Calculated properties

| crystal | system | theory | remark | result |
|---|---|---|---|---|
| a-InGaZnO4 model prepared by cooling at 3 K/ps | Zn atom (neighbours O at 1.94, 1.96, 2.11, 2.18 and 2.39 Å; nearest metal Ga at 2.87 Å; 2.77 Å from the defect) at interstitial H (charge 0; as H on metal; nearest metals Zn at 1.8 Å, Zn at 1.9 Å, Ga at 2.5 Å, Zn at 2.8 Å and Ga at 3.2 Å) | r²SCAN | a learned potential made the glass; the structure isn't a minimum in HSE06; the isotropic part lacks core polarization; this form is never the stable one in HSE06 | isotropic ⁶⁷Zn hyperfine coupling -8.1 MHz; principal ⁶⁷Zn hyperfine value (smallest in size) -7.9 MHz; principal ⁶⁷Zn hyperfine value (middle in size) -8.1 MHz; principal ⁶⁷Zn hyperfine value (largest in size) -8.3 MHz |
| amorphous Ga-Zn oxide (Ga:Zn = 1:5) | metal with the most spin at an O vacancy holding one H (charge 0; with one electron trapped on metals) | HSE06 on r2SCAN geometries | not checked against measurements; a learned potential made the glass; the isotropic part lacks core polarization; such forms are almost never the stable ones; most sites may ionize in a larger cell | isotropic ⁶⁷Zn hyperfine coupling (mean over 5 sites where that is Zn) 414 MHz; isotropic ⁶⁷Zn hyperfine coupling (lowest of 5 sites where that is Zn) 351 MHz; isotropic ⁶⁷Zn hyperfine coupling (highest of 5 sites where that is Zn) 561 MHz; scatter (1σ) of the isotropic ⁶⁷Zn hyperfine coupling (over 5 sites where that is Zn) 86 MHz |
| amorphous Ga-Zn oxide (Ga:Zn = 5:1) | Zn atom (neighbours O at 1.92, 1.97, 2.03, 2.10 and 2.37 Å; nearest metal Zn at 3.00 Å; 4.25 Å from the defect) at an O vacancy holding two H (charge +1; as unbonded H and H on metal; the missing O was bonded to 3 Ga; nearest metals Ga at 1.7 Å, Ga at 2.1 Å, Ga at 2.5 Å, Ga at 3.0 Å and Ga at 3.4 Å) | LAK on r2SCAN geometries | a learned potential made the glass; the isotropic part lacks core polarization; this form is never the stable one in HSE06 | isotropic ⁶⁷Zn hyperfine coupling 6.0 MHz; principal ⁶⁷Zn hyperfine value (smallest in size) 5.3 MHz; principal ⁶⁷Zn hyperfine value (middle in size) 5.6 MHz; principal ⁶⁷Zn hyperfine value (largest in size) 7.1 MHz |
| a-In-Zn-O (cation ratio In:Zn = 1:5) | Zn atom (neighbours O at 1.92, 1.99 and 1.99 Å; H at 1.78 Å; nearest metal Zn at 2.83 Å; 1.78 Å from the defect) at interstitial H (charge 0; as H on metal; nearest metals Zn at 1.6 Å, Zn at 1.8 Å, In at 2.7 Å, Zn at 2.9 Å and Zn at 2.9 Å) | LAK on r2SCAN geometries | a learned potential made the glass; the structure isn't a minimum in HSE06; the isotropic part lacks core polarization; this form is never the stable one in HSE06 | isotropic ⁶⁷Zn hyperfine coupling -20.2 MHz; principal ⁶⁷Zn hyperfine value (smallest in size) -8.3 MHz; principal ⁶⁷Zn hyperfine value (middle in size) -24.7 MHz; principal ⁶⁷Zn hyperfine value (largest in size) -27.5 MHz |
| amorphous 1:1:4 indium-gallium-zinc oxide | Zn atom (neighbours O at 1.95, 2.10, 2.15, 2.16 and 2.19 Å; nearest metal Zn at 2.67 Å; 4.4 Å from the defect) at interstitial H (charge 0; as H on metal; nearest metals Zn at 1.7 Å, Zn at 1.7 Å, Zn at 3.3 Å, Ga at 3.4 Å and In at 3.5 Å) | r²SCAN | a learned potential made the glass; the structure isn't a minimum in HSE06; the isotropic part lacks core polarization; this form is never the stable one in HSE06 | isotropic ⁶⁷Zn hyperfine coupling -13.0 MHz; principal ⁶⁷Zn hyperfine value (smallest in size) -11.9 MHz; principal ⁶⁷Zn hyperfine value (middle in size) -12.2 MHz; principal ⁶⁷Zn hyperfine value (largest in size) -15.0 MHz |
| amorphous 2:1:2 indium-gallium-zinc oxide | Zn atom (neighbours O at 1.90, 2.03 and 2.06 Å; nearest metal Zn at 2.61 Å; 2.2 Å from the defect) at an O vacancy (charge +1; the missing O was bonded to 1 In, 1 Ga and 1 Zn; nearest metals In at 2.1 Å, Zn at 2.2 Å, Ga at 2.5 Å, Zn at 3.4 Å and Zn at 3.5 Å) | r²SCAN | not checked against measurements; a learned potential made the glass; it may ionize in a larger cell; the isotropic part lacks core polarization; this form is never the stable one in HSE06 | isotropic ⁶⁷Zn hyperfine coupling 148 MHz; principal ⁶⁷Zn hyperfine value (smallest in size) 141 MHz; principal ⁶⁷Zn hyperfine value (middle in size) 142 MHz; principal ⁶⁷Zn hyperfine value (largest in size) 162 MHz |
| amorphous 1:3:6 indium-gallium-zinc oxide | Zn atom (neighbours O at 1.93, 1.95, 1.98 and 2.16 Å; nearest metal Ga at 2.76 Å; 4.8 Å from the defect) at an O vacancy (charge +1; the missing O was bonded to 2 Ga and 2 Zn; nearest metals Ga at 1.8 Å, Zn at 2.2 Å, Zn at 2.4 Å, Ga at 3.0 Å and Zn at 3.1 Å) | r²SCAN | not checked against measurements; a learned potential made the glass; it may ionize in a larger cell; the isotropic part lacks core polarization; this form is never the stable one in HSE06 | isotropic ⁶⁷Zn hyperfine coupling 34.6 MHz; principal ⁶⁷Zn hyperfine value (smallest in size) 32.8 MHz; principal ⁶⁷Zn hyperfine value (middle in size) 34.3 MHz; principal ⁶⁷Zn hyperfine value (largest in size) 36.8 MHz |
| a-Ga-Zn-O (cation ratio Ga:Zn = 2:1) | Zn atom (neighbours O at 1.89, 1.94 and 1.97 Å; H at 1.75 and 1.83 Å; nearest metal Ga at 2.73 Å; 1.75 Å from the defect) at an O vacancy holding two H (charge +1; as two H on metals; the missing O was bonded to 2 Ga and 1 Zn; nearest metals Zn at 1.8 Å, Ga at 1.9 Å, Ga at 2.2 Å, Ga at 3.0 Å and Ga at 3.3 Å) | r²SCAN | a learned potential made the glass; the structure isn't a minimum in HSE06; the isotropic part lacks core polarization; this form is never the stable one in HSE06 | isotropic ⁶⁷Zn hyperfine coupling -42.7 MHz; principal ⁶⁷Zn hyperfine value (smallest in size) -28.1 MHz; principal ⁶⁷Zn hyperfine value (middle in size) -46.1 MHz; principal ⁶⁷Zn hyperfine value (largest in size) -53.8 MHz |
| amorphous Ga-Zn oxide (Ga:Zn = 1:2) | Zn atom (neighbours O at 1.95, 1.98, 2.01 and 2.06 Å; H at 1.81 Å; nearest metal Ga at 2.89 Å; 1.81 Å from the defect) at interstitial H (charge 0; as H on metal; nearest metals Zn at 1.8 Å, Zn at 2.3 Å, Zn at 2.4 Å, Ga at 2.7 Å and Ga at 2.8 Å) | r²SCAN | a learned potential made the glass; the structure isn't a minimum in HSE06; the isotropic part lacks core polarization; this form is never the stable one in HSE06 | isotropic ⁶⁷Zn hyperfine coupling -27.9 MHz; principal ⁶⁷Zn hyperfine value (smallest in size) -15.2 MHz; principal ⁶⁷Zn hyperfine value (middle in size) -29.8 MHz; principal ⁶⁷Zn hyperfine value (largest in size) -38.7 MHz |
| a-In-Zn-O (cation ratio In:Zn = 1:3) | Zn atom (neighbours O at 1.94, 2.00 and 2.00 Å; nearest metal Zn at 2.84 Å; 1.94 Å from the defect) with the most spin in its sphere at an O vacancy (charge +1; the missing O was bonded to 1 In and 3 Zn; nearest metals Zn at 1.9 Å, Zn at 2.0 Å, Zn at 2.1 Å, In at 2.2 Å and Zn at 3.1 Å) | HSE06 on r2SCAN geometries | not checked against measurements; a learned potential made the glass; it may ionize in a larger cell; the isotropic part lacks core polarization; this form is never the stable one in HSE06 | isotropic ⁶⁷Zn hyperfine coupling 271 MHz; principal ⁶⁷Zn hyperfine value (smallest in size) 261 MHz; principal ⁶⁷Zn hyperfine value (middle in size) 262 MHz; principal ⁶⁷Zn hyperfine value (largest in size) 290 MHz |
| amorphous In-Ga-Zn oxide (In:Ga:Zn = 1:2:1) | Zn atom (neighbours O at 1.88, 1.92 and 2.00 Å; nearest metal Ga at 3.10 Å; 2.35 Å from the defect) at an O vacancy (charge +1; the missing O was bonded to 1 In, 1 Ga and 1 Zn; nearest metals Ga at 1.9 Å, Zn at 2.3 Å, In at 2.5 Å, Ga at 3.2 Å and Zn at 3.2 Å) | HSE06 on r2SCAN geometries | not checked against measurements; a learned potential made the glass; the isotropic part lacks core polarization; this form is never the stable one in HSE06 | isotropic ⁶⁷Zn hyperfine coupling 13.5 MHz; principal ⁶⁷Zn hyperfine value (smallest in size) 11.8 MHz; principal ⁶⁷Zn hyperfine value (middle in size) 13.0 MHz; principal ⁶⁷Zn hyperfine value (largest in size) 15.8 MHz |
| a-Ga-Zn-O (cation ratio Ga:Zn = 1:1) | Zn atom (neighbours O at 1.93, 1.97 and 2.03 Å; nearest metal Ga at 2.77 Å; 1.91 Å from the defect) at an O vacancy (charge +1; the missing O was bonded to 2 Ga and 2 Zn; nearest metals Ga at 1.9 Å, Zn at 1.9 Å, Zn at 2.5 Å, Zn at 3.0 Å and Ga at 3.1 Å) | r²SCAN | not checked against measurements; a learned potential made the glass; the isotropic part lacks core polarization; this form is never the stable one in HSE06 | isotropic ⁶⁷Zn hyperfine coupling 134 MHz; principal ⁶⁷Zn hyperfine value (smallest in size) 128 MHz; principal ⁶⁷Zn hyperfine value (middle in size) 129 MHz; principal ⁶⁷Zn hyperfine value (largest in size) 145 MHz |